r2SCAN+rVV10 run on PtMoTe4 (#2) finished: net moment = 0.00 μB/atom
r2SCAN+rVV10 run on ZrSnS4 (#194) finished: net moment = 0.00 μB/atom
DFT-r2SCAN run on ScTi4Al15 (#87) finished: net moment = 0.00 μB/atom
DFT-r2SCAN run on Hf2B (P-3m1) finished: net moment = 0.00 μB/atom
DFT-r2SCAN run on MgFeCuAs2 (#156) finished: net moment = 0.00 μB/atom
DFT-r2SCAN run on ZnBe5N4 (#156) finished: net moment = 0.00 μB/atom
r2SCAN+U run on Fe4Ru2O11 (#9) finished: net moment = 0.00 μB/atom
DFT-r2SCAN run on Cr5C2Se (P21) (remark: the magnetic order is undecided) finished: net moment = 0.01 μB/atom
r2SCAN+rVV10 run on LaAlSiS5 (#144) finished: net moment = 0.00 μB/atom
r2SCAN+U run on ZnFe3(P2O7)2 (P21/c) (remark: the magnetic order is undecided) finished: net moment = 0.18 μB/atom
r2SCAN+rVV10 run on Ni2SeS (#59) finished: net moment = 0.00 μB/atom
DFT-r2SCAN run on K3CoH6 (#225) finished: net moment = 0.00 μB/atom